DFT results

[r2SCAN+rVV10] ordered W₀.₄Mo₀.₆S₂ (Cm) (remark: doubtful): conduction-band effective mass = 0.66 m₀
[DFT-HSE06] In₃Cd₂ZnP₃Se₃ (Cm): conduction-band effective mass = 0.10 m₀
[HISS+SOC] HfZr3Se8 (R-3m), sheet, 2 layers: conduction-band effective mass = 0.35 m₀
[DFT-r2SCAN] MgCa₂S₃ (Immm) (remark: doubtful): conduction-band effective mass = 0.44 m₀
[DFT-r2SCAN] NiYF₅ (C2/c) (remark: not the ground state; doubtful): conduction-band effective mass = 3.64 m₀
[DFT-PBEsol] Al₄CdSb₃AsSe (Pm): conduction-band effective mass = 0.10 m₀
[DFT (LDA)] Sc2AlNbO7 (Cm): conduction-band effective mass = 2.90 m₀
[DFT-r2SCAN] monoclinic Y2O3 (C2/m): conduction-band effective mass = 1.13 m₀
[DFT (LDA)] NbAlO₄ (P2/c): conduction-band effective mass = 1.34 m₀
[vdW-DF-C09] Bi₆Se₄S₂Te₃ (P1̄): conduction-band effective mass = 0.15 m₀
[DFT-r2SCAN] MgCaSe₂ (Amm2): conduction-band effective mass = 0.27 m₀
[DFT (LDA)] AlGaSrSe₄ (P4/nbm): conduction-band effective mass = 0.32 m₀
[r2SCAN+D3(BJ)] TeSePtS₆ (Cm): conduction-band effective mass = 0.56 m₀
[DFT-PBEsol] KSeO₄F (P1̄): conduction-band effective mass = 2.57 m₀
[DFT-PBEsol] KVCl6 (Imm2) (remark: doubtful): conduction-band effective mass = 1.55 m₀
[r2SCAN+D3(BJ)] Ca₄H₂F₂BrCl₃ (Fmm2): conduction-band effective mass = 0.64 m₀
[r2SCAN+D3(BJ)] LaSc3H4I8 (Imm2) (remark: doubtful): conduction-band effective mass = 1.56 m₀
[optB88-vdW] AlCl₃ (R3̄), 2D sheet, 4-layer-thick film: conduction-band effective mass = 1.41 m₀
[EV93] SnGa₂Al₃La₃O₁₄ (P321): conduction-band effective mass = 0.57 m₀
[DFT-PBEsol] K2Rb3AuO2Te (Pmm2) (remark: doubtful): conduction-band effective mass = 0.95 m₀
[r2SCAN+D3(BJ)] TiGeTe6 (C2/m), sheet, 1 layer: conduction-band effective mass = 0.15 m₀
[SCAN+rVV10] Mg4ZnCd3Te8 (C2): conduction-band effective mass = 0.15 m₀
[DFT (LDA)] Rb2PdBr4Cl2 (I4/mmm): conduction-band effective mass = 0.57 m₀
[DFT-r2SCAN] ordered In₀.₆Al₀.₁Ga₀.₃P₀.₂As₀.₈ (C2): conduction-band effective mass = 0.05 m₀
[HISS+SOC] Sn₂SrCs₂S₄ (C2/m): conduction-band effective mass = 0.44 m₀
[optB88-vdW] PtSnHfSe₆ (R3): conduction-band effective mass = 1.16 m₀
[DFT-HSE06] ordered AgAl₀.₅Ga₀.₅Se₂ (Pc): conduction-band effective mass = 0.15 m₀
[DFT-PBEsol] ordered In₀.₄Ga₀.₆P₀.₈As₀.₂ (Imm2): conduction-band effective mass = 0.07 m₀
[DFT-PBEsol] Mg3BeC4N8 (I222): conduction-band effective mass = 0.65 m₀
[DFT-PBEsol] Ga₃AlIn₂P₆ (Cm) (remark: doubtful): conduction-band effective mass = 0.23 m₀
[r2SCAN+D4] Mg₂BeTeSeS (Cm): conduction-band effective mass = 0.42 m₀
[DFT-r2SCAN] K₂CsHSe₂O₈ (Cm): conduction-band effective mass = 0.62 m₀